Simulation summary

[SCAN+rVV10] trigonal GaGe₂InTe₆ (space group P312): formation energy referenced to the P3̄1m phases of InGeTe₃ and GaGeTe₃ = 1.783 meV/atom